Calculated properties

the aqueous cleavage of the Si-C bond of SiF3-CH2CH2SiH3 (a cluster model of SiC or SiCO) by acid hydrolysis with H3O⁺, 3 further explicit waters, etchant at 1 mol/L, associative path | ωB97M-V/SMD//B3LYP-D4 (remark: this method missed its lab check; probably too high, as the hydronium must stay beside the bond) | Gibbs energy of the reactant complex relative to the separated reactants (25 °C): 38.9 kJ/mol | Gibbs energy of the intermediate relative to the separated reactants (adduct, 25 °C): 64.8 kJ/mol | Gibbs energy of the second transition state relative to the separated reactants (Si-O forms, Si-C breaks and 2 H transfers, 25 °C): 182.0 kJ/mol | Gibbs energy of the product complex relative to the separated reactants (25 °C): -34.0 kJ/mol
wet-chemical oxidation of the Ge-Ge bond in a Ge(OH)F2-GeH3 cluster representing germanium by aqueous HO2⁻, reactants plus 3 explicit H2O, etchant conc. 1 M, multistep oxidative route | r2SCAN-D4/SMD//B3LYP-D4 (remark: this method missed its lab check) | Gibbs energy of the reactant complex relative to the separated reactants (25 °C): -13.3 kJ/mol | Gibbs energy of the first transition state relative to the separated reactants (Ge-O forms and Ge-Ge breaks, 25 °C): 25.7 kJ/mol | Gibbs energy of the intermediate relative to the separated reactants (with the bond broken and nothing in its place, 25 °C): -28.2 kJ/mol | Gibbs energy of the second transition state relative to the separated reactants (Ge-O forms and O-O breaks, 25 °C): -0.7 kJ/mol | Gibbs energy of the product complex relative to the separated reactants (25 °C): -420.3 kJ/mol
oxidative attack of aqueous H2O2, together with NH3, on the Ge–Si bond of the SiGe model cluster GeH(SiH3)(OH)-SiH3, 3 extra explicit H2O, preassociated etchant at 1 mol/L, multistep oxidation | ωB97M-V/SMD//B3LYP-D4 (remark: this method missed its lab check) | Gibbs energy of the reactant complex relative to the separated reactants (25 °C): 22.4 kJ/mol | Gibbs energy of the first transition state relative to the separated reactants (Si-O forms and H transfer, 25 °C): 54.3 kJ/mol | Gibbs energy of the intermediate relative to the separated reactants (with the bond whole, 25 °C): 40.9 kJ/mol | Gibbs energy of the second transition state relative to the separated reactants (Ge-O forms, Ge-Si breaks, O-O breaks and 2 H transfers, 25 °C): 65.8 kJ/mol | Gibbs energy of the product complex relative to the separated reactants (25 °C): -418.9 kJ/mol
Si–N bond cleavage in the silicon nitride cluster model Si(NHSiH3)(NH2)2-NHSiH3 by HF with H3PO4 in aqueous solution, 3 extra explicit H2O, [preassociated etchant] = 1 M, associative mechanism | LC-ωPBE-D3(BJ)/SMD//B3LYP-D4 (remark: this method missed its lab check) | Gibbs energy of the reactant complex relative to the separated reactants (25 °C): -12.9 kJ/mol | Gibbs energy of the first transition state relative to the separated reactants (Si-F forms, 25 °C): 1.6 kJ/mol | Gibbs energy of the first intermediate relative to the separated reactants (adduct, 25 °C): -79.0 kJ/mol | Gibbs energy of the second transition state relative to the separated reactants (Si-O forms, 25 °C): -45.0 kJ/mol | Gibbs energy of the second intermediate relative to the separated reactants (adduct, 25 °C): -62.8 kJ/mol | Gibbs energy of the third transition state relative to the separated reactants (2 H transfers, 25 °C): -56.0 kJ/mol
hydrolytic scission of the Si–C bond of Si(OSiH3)2(OH)–CH3, a molecular model of low-k organosilicate glass, promoted by ethylenediamine (EDA) in water, microsolvated by 3 extra waters, 1 mol/L etchant, associative route | r2SCAN-D4/SMD//B3LYP-D4 (remark: this method missed its lab check) | Gibbs energy of the reactant complex relative to the separated reactants (25 °C): 2.7 kJ/mol | Gibbs energy of the first transition state relative to the separated reactants (Si-O forms and H transfer, 25 °C): 49.5 kJ/mol | Gibbs energy of the intermediate relative to the separated reactants (adduct, 25 °C): 41.8 kJ/mol | Gibbs energy of the second transition state relative to the separated reactants (Si-C breaks and H transfer, 25 °C): 143.4 kJ/mol | Gibbs energy of the product complex relative to the separated reactants (25 °C): -97.7 kJ/mol
hydrolytic cleavage of the silicon–oxygen bond of the SiO2 model compound Si(OSiH3)(OH)2-OSiH3 by H3O⁺ in aqueous acid, no further explicit waters, etchant at 1 mol/L, associative path | PBE0-D3(BJ)/SMD//B3LYP-D4 (remark: this method missed its lab check; with so few waters the separated reactants lie too high, so the etchant seems too reactive) | Gibbs energy of the reactant complex relative to the separated reactants (25 °C): -7.3 kJ/mol | Gibbs energy of the first transition state relative to the separated reactants (Si-O forms, 25 °C): 77.6 kJ/mol | Gibbs energy of the intermediate relative to the separated reactants (adduct, 25 °C): 53.6 kJ/mol | Gibbs energy of the second transition state relative to the separated reactants (Si-O breaks, 25 °C): 66.8 kJ/mol | Gibbs energy of the product complex relative to the separated reactants (25 °C): 30.9 kJ/mol
breaking of the In-N bond in a cluster model of InN, InCl2(H2O)-NHIn(OH)2(H2O), on reaction with HF in the aqueous phase, 3 additional explicit waters, etchant concentration 1 mol/L, via initial coordination of the entering group to the metal | ωB97M-V/C-PCM//B3LYP-D4 (remark: this method missed its lab check; includes the metal's uptake of water; the metal may hold too few waters; forms with a further bridge, which can be much lower, were left out) | Gibbs energy of the reactant complex relative to the separated reactants (25 °C): -66.1 kJ/mol | Gibbs energy of the first transition state relative to the separated reactants (In-F forms, 25 °C): -49.9 kJ/mol | Gibbs energy of the intermediate relative to the separated reactants (with the bond whole and a new group other than water on the metal, 25 °C): -78.3 kJ/mol | Gibbs energy of the second transition state relative to the separated reactants (In-N breaks and H transfer, 25 °C): -25.5 kJ/mol | Gibbs energy of the product complex relative to the separated reactants (25 °C): -98.3 kJ/mol
attack of HF in water that breaks the Si-Si bond of Si(OH)3-Si(SiH3)2GeH3 (a model cluster for SiGe), microsolvated by 3 extra waters, 1 mol/L etchant, associative route | r2SCAN-D4/SMD//B3LYP-D4 (remark: this method missed its lab check) | Gibbs energy of the reactant complex relative to the separated reactants (25 °C): 10.3 kJ/mol | Gibbs energy of the first transition state relative to the separated reactants (Si-F forms, 25 °C): 44.9 kJ/mol | Gibbs energy of the first intermediate relative to the separated reactants (adduct, 25 °C): 28.6 kJ/mol | Gibbs energy of the second transition state relative to the separated reactants (Si-Si breaks, 25 °C): 45.5 kJ/mol | Gibbs energy of the second intermediate relative to the separated reactants (with the bond broken and a new group on the center, 25 °C): 22.7 kJ/mol | Gibbs energy of the product complex relative to the separated reactants (25 °C): -94.2 kJ/mol
aqueous cleavage of the Si-Ge bond of SiH2-Ge on an edge of a ten-atom cage cut from silicon and capped with H, as on a (100) face, with Si elsewhere (a cluster model of SiGe) by HF, microsolvated by 3 extra waters, 1 mol/L etchant, associative route | ωB97M-V/SMD//B3LYP-D4 (remark: this method missed its lab check) | Gibbs energy of the reactant complex relative to the separated reactants (25 °C): 27.3 kJ/mol | Gibbs energy of the first transition state relative to the separated reactants (Si-F forms and H transfer, 25 °C): 76.1 kJ/mol | Gibbs energy of the first intermediate relative to the separated reactants (adduct, 25 °C): 73.1 kJ/mol | Gibbs energy of the second intermediate relative to the separated reactants (with the bond broken and a new group on the center, 25 °C): 77.4 kJ/mol | Gibbs energy of the third transition state relative to the separated reactants (2 H transfers, 25 °C): 77.7 kJ/mol | Gibbs energy of the product complex relative to the separated reactants (25 °C): -20.0 kJ/mol
Ti–O bond cleavage by F⁻ in the titanium silicate cluster model TiF3-OSi(OH)3 in aqueous solution, 3 additional explicit waters, etchant concentration 1 mol/L, via initial coordination of the entering group to the metal | PBE0-D3(BJ)/SMD//B3LYP-D4 (remark: this method missed its lab check; includes the metal's uptake of water; the metal may hold too few waters; forms with a further bridge, which can be much lower, were left out) | Gibbs energy of the reactant complex relative to the separated reactants (25 °C): -48.6 kJ/mol | Gibbs energy of the first transition state relative to the separated reactants (Ti-F forms and 2 H transfers, 25 °C): -10.5 kJ/mol | Gibbs energy of the intermediate relative to the separated reactants (with the bond whole and a new group other than water on the metal, 25 °C): -46.8 kJ/mol | Gibbs energy of the product complex relative to the separated reactants (25 °C): -51.0 kJ/mol
aqueous-phase reaction of HF2⁻ with Si(SiH3)(OH)2-SiH3 (Si cluster model) that breaks the Si-Si bond, 1 further explicit water, etchant at 1 mol/L, associative path | DLPNO-CCSD(T)/CBS//B3LYP-D4 plus ωB97M-V/SMD solvation (remark: this method missed its lab check; with so few waters the separated reactants lie too high, so the etchant seems too reactive) | Gibbs energy of the reactant complex relative to the separated reactants (25 °C): 8.9 kJ/mol | Gibbs energy of the first intermediate relative to the separated reactants (adduct, 25 °C): 28.2 kJ/mol | Gibbs energy of the second transition state relative to the separated reactants (Si-Si breaks, 25 °C): 57.2 kJ/mol | Gibbs energy of the second intermediate relative to the separated reactants (with the bond broken and a new group on the center, 25 °C): 36.1 kJ/mol | Gibbs energy of the third transition state relative to the separated reactants (2 H transfers, 25 °C): 41.1 kJ/mol | Gibbs energy of the product complex relative to the separated reactants (25 °C): -101.6 kJ/mol
aqueous cleavage of the Si-H bond of SiH2(CH3)-H (a cluster model of hydrogen-rich SiC or SiCO) by HF, direct mechanism with no adduct intermediate, 3 additional explicit waters, etchant concentration 1 mol/L | DLPNO-CCSD(T)/CBS//B3LYP-D4 plus ωB97M-V/SMD solvation (remark: this method missed its lab check) | Gibbs energy of the reactant complex relative to the separated reactants (25 °C): 27.0 kJ/mol | Gibbs energy of the transition state relative to the separated reactants (Si-F forms, Si-H breaks and 4 H transfers, 25 °C): 110.2 kJ/mol | Gibbs energy of the product complex relative to the separated reactants (25 °C): -60.9 kJ/mol